Computed values

At the DFT (r2SCAN) level, Ga2S3 (C2/m) shows a r2SCAN electronic dielectric constant of 7.32. In the lab, Ga2S3 (γ, F-43m) shows an electronic permittivity of 5.8 (298 K, infrared reflectivity). At the DFT (r2SCAN) level, monoclinic Pb₂ZrTiO₈ (P2/c, no. 13) shows a r2SCAN electronic dielectric constant of 5.98. At the DFT (r2SCAN) level, orthorhombic CuBS₂ (Pna2₁, no. 33) shows a r2SCAN electronic dielectric constant of 7.70. According to DFT (r2SCAN), trigonal ThHf₂S₆ (P3̄1m, no. 162) has a r2SCAN electronic dielectric constant of 6.39. According to DFT (r2SCAN), SiS2 (P21/c) has a r2SCAN electronic dielectric constant of 4.36. According to DFT (r2SCAN), KCuHfSe3 (P21/m) has a r2SCAN electronic dielectric constant of 6.64. According to DFT (r2SCAN), orthorhombic CaSiN₂ (P2₁2₁2₁, no. 19) has a r2SCAN electronic dielectric constant of 4.49. At the DFT (r2SCAN) level, monoclinic Sr₂Ca₃Si₂N₆ (C2/c, no. 15) shows a r2SCAN electronic dielectric constant of 4.80. At the DFT (r2SCAN) level, ScSeBr (Pmmn) shows a r2SCAN electronic dielectric constant of 5.80. At the DFT (r2SCAN) level, orthorhombic Li₃BiMg₂O₆ (Fddd, no. 70) shows a r2SCAN electronic dielectric constant of 3.61. According to DFT (r2SCAN), rhombohedral Sr₄SnSe₂S₃ (R3̄m, no. 166) has a r2SCAN electronic dielectric constant of 5.71. At the DFT (r2SCAN) level, SiTeS (P21/c) shows a r2SCAN electronic dielectric constant of 6.25. At the DFT (r2SCAN) level, orthorhombic Ba₄Hf₄O₁₁(O₂) (Immm, no. 71) shows a r2SCAN electronic dielectric constant of 4.34. At the DFT (r2SCAN) level, triclinic Li₁₂Cu₁₀Te₁₁ (P1, no. 1) shows a r2SCAN electronic dielectric constant of 8.99. At the DFT (r2SCAN) level, Li2Al2W3TeO16 (P2) shows a r2SCAN electronic dielectric constant of 4.23. According to DFT (r2SCAN), triclinic Na₃La(O₂)₃ (P1, no. 1) has a r2SCAN electronic dielectric constant of 3.01.